Computed values

Calculations on La3YO6 [No. 164] (no spin) with r²SCAN yield a density of 6.34 g/cm³ and a cohesive energy of 6.98 eV/atom. Calculations on ScSiO3 [No. 227] with r²SCAN yield a density of 4.12 g/cm³, an energy above competing phases of 302 meV/atom, a cohesive energy of 6.46 eV/atom and a states at Fermi level of 0.05 per eV per atom. Calculations on Au2RuSe3 [Pm] with r²SCAN+rVV10 yield a formation energy of -0.24 eV per atom. Calculations on K3SrNb2Mo2O12 [No. 15] with r²SCAN yield a theoretical band gap of 0.00 eV. With r²SCAN, we obtain for CoNi2Ge2 [No. 31] a magnetic moment of 0.00 μB per atom. With r²SCAN+DMFT at 300 K with a fixed double counting, we obtain for HfMnB4 [Pbam] (double counting: fixed, bands: r2scan, kelvin: 300) a magnetic ions' share of the states at the poorer edge of the gap by DMFT, taken as 0 if there is no gap or a wide band sets it of 0.00 %. Calculations on AgTiF6 [No. 2] with r²SCAN yield a gain of the lowest order found, collinear or not, over the try's own of 0.0 meV per magnetic atom, a gain of a non-collinear order with the crystal held of 0.0 meV per magnetic atom, a gain of a non-collinear order over the lowest collinear one of 0.0 meV per magnetic atom, a gain of a non-coplanar order over the lowest flat or collinear one of 0.0 meV per magnetic atom, a lead of the lowest order, collinear or not, over parallel spins of 5 meV per magnetic atom and a magnetisation with spins free to turn of 0.00 T. Calculations on LaV2Ag [No. 63] with r²SCAN yield a formation energy of -0.07 eV per atom.